Computed values

formula & case & method & remark & result \\
\hline
α-cristobalite SiO2(101) with 4.9 single silanols per nm² & reaction O-AlMe2* + O3 → O-AlMe(CH2-OOOH)* (oxidant's insertion; following O-H* + AlMe3 → O-AlMe2* + CH4; the grafted Al is bonded to one O and one OH of the surface), 1.63 nm² cell & transition-state theory on RPBE//r²SCAN+rVV10 & not checked against measurements; a lower path may exist; one determinant describes ozone poorly & lg(r/s⁻¹) per free surface site, gas → TS, 1 Torr, 100 °C -10.4; lg(r/s⁻¹) per free surface site, gas → TS, 1 Torr, 200 °C -7.8; lg(r/s⁻¹) per free surface site, gas → TS, 1 Torr, 300 °C -6.1; lg(r/s⁻¹) per free surface site, gas → TS, 1 Torr, 400 °C -4.8 \\
otherwise H-terminated Si(001)-(2×1) with rebonded SB steps & reaction B(CH3)3(g) → B(CH3)2* + CH3* (dissociative adsorption) at two neighbouring rebonded atoms at a step's foot (bare Si and bare Si), A = 4.73 nm² per surface cell & transition-state theory on r²SCAN+rVV10 & this method missed its lab check on barriers & lg(r/s⁻¹) per free surface site, gas → TS, 1 Torr, 400 °C 2.6; lg(r/s⁻¹) per free surface site, gas → TS, 1 Torr, 600 °C 2.1; lg(r/s⁻¹) per free surface site, gas → TS, 1 Torr, 800 °C 1.8; lg(r/s⁻¹) per free surface site, gas → TS, 1 Torr, 1000 °C 1.6; log10(k/s⁻¹) from the adsorbed state at 400 °C 11.0; log10(k/s⁻¹) from the adsorbed state at 600 °C 11.4 \\